Within WC, nickel on the iron site (Ni_Fe) in CrFeB₄ (space group P-6m2, #187) (1 of 4 replaced) is found to have an electronic density of states near the Fermi level (within about 0.4 eV) of 0.456 states/eV per atom.
A neutral interstitial hydrogen atom (Hᵢ) in ordered Hf₀.₆Zr₀.₄N (space group R-3m, #166) (30-site supercell) was studied in r²SCAN, where its electronic density of states near the Fermi level (within about 0.4 eV) equals 0.288 states/eV per atom.
Within r2SCAN+rVV10, a 2D sheet of PbSb₂Te₄ (space group R-3m, #166) (N = 2 layers) is found to have an avg. NN distance rNN of 3.087 Å, a thickness d from the bottommost to the topmost atom of 25.38 Å and a mean layer spacing of 14.19 Å.
Within PBEsol, ordered Hf₀.₅Zr₀.₅Si₀.₅Ge₀.₅ (space group Pmn2₁, #31) is found to have an E_f of -0.88 eV atom⁻¹.
A neutral zirconium-on-tin antisite (Zr_Sn) in ZrSnS₂Se₂ (space group P3m1, #156) (vs. pure elements, 24 atoms/cell) was studied in PET-OMat-S+D3(BJ) (machine-learned potential), where its E_f equals -2.70 eV.
Within PBE, the (11-20) surface of Hg2PBr (space group R3m) (8.7 Å film) is found to have an IP of 5.46 eV.
Within r2SCAN+SOC, the neutral carbon self-interstitial (Cᵢ) in ordered W₀.₅Mo₀.₅C (space group Pmm2, #25) (vs. pure elements, 32 atoms/cell) (remark: doubtful: it includes the strain energy of another functional's geometry) is found to have an E_f of 4.73 eV.
B3 BeS was studied in PBEsol, where its highest phonon frequency at q = 0 for the cell used in the calculation equals 661.5 cm-1.